DFT results

NbSi2(10-12) slab with one Zr atom substituted at the Nb site 1.2 Å below its Si-terminated surface | rev-vdW-DF2 | h_Zr above the clean-surface top atomic plane -0.97 angstrom | Zr displacement from the ideal lattice site 0.22 angstrom | distance from the zirconium atom to its nearest silicon neighbor 2.68 angstrom | distance from the zirconium atom to its nearest niobium neighbor 3.23 angstrom | Bader charge on Zr 1.25 e | maximum host-atom displacement 0.23 angstrom
Zr substituting for one Ti atom at a depth of 1.1 Å in Si/Ti-terminated Ti5Si3(0001) | rev-vdW-DF2 | h_Zr above the clean-surface top atomic plane -1.05 angstrom | Zr displacement from the ideal lattice site 0.08 angstrom | distance from the zirconium atom to its nearest silicon neighbor 2.66 angstrom | distance from the zirconium atom to its nearest titanium neighbor 2.83 angstrom | Bader charge on Zr 1.11 e | maximum host-atom displacement 0.14 angstrom